Formula & System & Theory & Remark & Result \\
\hline
uncovered, distorted (100) face of TaN in its cubic phase & surface Ta atom (bonded to 5 N, and to F of the adsorbate; 0.5 Å below the adsorbate-free surface's top heavy atom; one of 4 alike) beside reacted SF6 (split into F2S (on Ta) and 4 × F (on Ta)), adsorbed at a surface density of 0.65 × 10¹⁴ per cm² & r2SCAN+rVV10 & the thin slab distorts; the surface is metastable, as it has a lower form; other products may be lower & minimum bond distance r$_{min}$(Ta–N) 2.17 Å; maximum Ta–N bond length 2.31 Å; interatomic distance of the Ta-F bond (substrate to adsorbate) 1.90 Å \\
pristine CoSi$_2$(111) terminated by a complete Si–Co–Si triple layer & Ta atom (in C8H24N4Ta; bonded to 4 N, and to Co and Si of the surface) of reacted Ta(NMe2)5 (split into C8H24N4Ta (on Co and Si) and C2H6N (on Si)), adsorbed at a surface density of 0.91 × 10¹⁴ per cm² & r2SCAN+rVV10 & other products may be lower & minimum bond distance r$_{min}$(Ta–N) 1.97 Å; maximum Ta–N bond length 2.45 Å; distance from adsorbate Ta to the bonded surface Co atom 2.77 Å; distance from adsorbate Ta to the bonded surface Si atom 3.01 Å; vertical position with respect to the top non-H surface atom prior to adsorption 2.5 Å \\